Task: estimate the PBEsol result for polar orthorhombic (Pca21) Hf₀.₅Zr₀.₅O₂ with Mg on 6.25% of the cation sites and compensating vacancies on 3.12% of the O sites (one Hf₁₅Zr₁₅Mg₂O₆₂ quasi-random supercell as a single-domain (001) film, equibiaxial strain of +2%, Voigt axes set with 1 on the long axis and 3 on the polarization vector counted from the fluorite structure) (remark: not checked against measurements).
Answer: piezoelectric stress constant e33 -1.38 C/m2, piezoelectric stress constant e31 -1.94 C/m2, piezoelectric stress constant e32 -1.41 C/m2, piezoelectric stress constant e15 -0.28 C/m2 and piezoelectric stress constant e24 0.56 C/m2

Task: estimate the PBEsol result for wurtzite GaN with Sr on 4.17% of the cation sites and Zr on 4.17% of the cation sites (stress-free, one quasi-random Ga44Sr2Zr2N48 cell, single domain) (remark: not checked against measurements).
Answer: piezoelectric stress constant e33 0.95 C/m2, piezoelectric stress constant e31 -0.44 C/m2, piezoelectric stress constant e15 -0.31 C/m2 and effective thin-film piezoelectric coefficient e31,f -0.74 C/m2

Q: What does LDA give for cation-codoped polar orthorhombic ZrO₂ containing La (6.25% of cation sites) and Nb (6.25% of cation sites) (one Zr₂₈La₂Nb₂O₆₄ quasi-random supercell as a single-domain (001) film, equibiaxial strain of 0%, Voigt axes set with 1 on the long axis and 3 on the polarization vector counted from the fluorite structure) (remark: not checked against measurements)?
A: The piezoelectric stress constant e33 is -2.04 C/m2, the piezoelectric stress constant e31 is -1.41 C/m2, the piezoelectric stress constant e32 is -1.67 C/m2, the piezoelectric stress constant e15 is -0.18 C/m2 and the piezoelectric stress constant e24 is 0.87 C/m2.

Task: estimate the r²SCAN result for Hf₀.₅Zr₀.₅O₂:(Al,F) in the polar Pca2₁ phase, 12.5% cation-site Al and 6.25% anion-site F (at zero stress, single quasirandom Hf₁₄Zr₁₄Al₄O₆₀F₄ supercell without domain walls, tensor axes: 1 long axis, 3 along P (P = 0 in fluorite)) (remark: not checked against measurements; a more distorted form of the stress-free polar phase is lower).
Answer: piezoelectric stress constant e33 -1.94 C/m2, piezoelectric stress constant e31 -3.18 C/m2, piezoelectric stress constant e32 -1.82 C/m2, piezoelectric stress constant e15 -0.66 C/m2 and piezoelectric stress constant e24 0.56 C/m2

Q: What does r²SCAN give for wurtzite GaN with Sc on 33.3% of the cation sites ((0001) film at +2% biaxial strain, one quasi-random Ga32Sc16N48 cell, single domain) (remark: not checked against measurements)?
A: The piezoelectric stress constant e33 is 2.34 C/m2, the piezoelectric stress constant e31 is -0.41 C/m2, the piezoelectric stress constant e15 is -0.12 C/m2 and the effective thin-film piezoelectric coefficient e31,f is -1.80 C/m2.

Q: What does r²SCAN+rVV10 give for Pca21-phase ZrO₂ doped with 12.5% La and 6.25% Ce (cation-site basis) and containing 3.12% compensating O vacancies (O-site basis) (at zero stress, single quasirandom Zr₂₆La₄Ce₂O₆₂ supercell without domain walls, tensor axes: 1 long axis, 3 along P (P = 0 in fluorite)) (remark: not checked against measurements; the polar phase is strongly distorted)?
A: The piezoelectric stress constant e33 is -0.69 C/m2, the piezoelectric stress constant e31 is -0.41 C/m2, the piezoelectric stress constant e32 is -0.72 C/m2, the piezoelectric stress constant e15 is 0.20 C/m2 and the piezoelectric stress constant e24 is 0.57 C/m2.

Q: What does HSE06 give for GaN (wurtzite), Mg content 12.5% and Zr content 12.5% of cation sites (single-domain, fully relaxed Ga₃₆Mg₆Zr₆N₄₈ supercell, one special quasi-random structure) (remark: not checked against measurements)?
A: The piezoelectric stress constant e33 is 1.64 C/m2, the piezoelectric stress constant e31 is -0.53 C/m2, the piezoelectric stress constant e15 is -0.26 C/m2 and the effective thin-film piezoelectric coefficient e31,f is -1.20 C/m2.

Task: estimate the r²SCAN result for polar orthorhombic (Pca21) ZrO2 with uncompensated vacancies on 3.12% of the O sites ((111) film at 0% biaxial strain, Zr32O62 cell, single domain, axis 1 the long one and 3 along the polarization as counted from fluorite) (remark: not checked against measurements).
Answer: piezoelectric stress constant e33 -1.81 C/m2, piezoelectric stress constant e31 -1.68 C/m2, piezoelectric stress constant e32 -1.81 C/m2, piezoelectric stress constant e15 -0.26 C/m2 and piezoelectric stress constant e24 0.72 C/m2